compound & case & functional & remark & result \\
\hline
freestanding HfO2 membrane with (101) faces and 8 cation layers, derived from the polar oIII polymorph (Pca2_1) & polar axis: c, adsorbate: O as peroxide, atoms added per face per cell: 1, cell area: 36 Å² & HSE06 on r2SCAN+rVV10 geometries & not checked against measurements; includes the effect of the field from its faces' net charge; it may have no barrier to the lower form; only metastable & slab energy in excess of the bulk crystal and free O2 at 0 K, divided by the total area of both surfaces 1.956 J/m^2; energy measured from the monoclinic (P21/c) bulk and a reservoir of free O2 at 0 K 628.0 meV per cation; oxygen adsorption energy E_ads per adatom in the peroxo configuration, with respect to the clean film and O2 (exothermic if negative) 0.076 eV \\
5-cation-layer free-standing (111) slab of cubic P-43m ZrO2 & adsorbate density 4 H2O/45 Å² on each face & r2SCAN on r2SCAN+rVV10 geometries & not checked against measurements; the film left that phase as it relaxed, and what it became depends on the search & slab energy in excess of the bulk crystal and free H2O at 0 K, divided by the total area of both surfaces -0.412 J/m^2; energy measured from the monoclinic (P21/c) bulk and a reservoir of free H2O at 0 K -3.7 meV per cation \\
freestanding (100)-oriented tetragonal Hf0.5Zr0.5O2 (P42/nmc) thin film with a thickness of 8 cation layers & -1.5% equibiaxial strain, adsorbate-free, plane-by-plane Hf/Zr alternation, hkl relative to a 3.6 × 3.6 × 5.2 Å cell & LDA on r2SCAN+rVV10 geometries & not checked against measurements; the film left that phase as it relaxed, and what it became depends on the search & slab excess energy over the equally strained bulk, divided by the combined area of both faces 1.495 J/m^2; energy relative to the unstrained bulk monoclinic (P21/c) phase 495.1 meV per cation; absolute difference in E_vac between the top and bottom surfaces 0.00 eV \\